Calculated properties

## bare copper (Cu(111)) versus amorphous HfO2 with F at 6.7 per nm², initial uptake of (cyclopentadienyl)tris(dimethylamido)hafnium with no inhibitor, p_precursor = 10 Pa
transition-state theory on r2SCAN+rVV10 (no better than guessing on published processes) results
remark: this method missed its lab check on sticking probabilities; first steps on ideal surfaces, not a film's selectivity; one patch of a glass that a learned potential made; the limits are for a further step that takes 1 s or no time; the slab has a lower form; this approach missed its lab check on selectivity; uptake on Cu(111) may be too high; uptake on fluorinated HfO2 may be too high
lower bound on log10 of the Cu(111)-to-fluorinated-HfO2 uptake rate ratio (350 °C): -0.8
upper limit of the uptake-rate contrast in decades, Cu(111) over fluorinated HfO2, at 350 °C: 1.0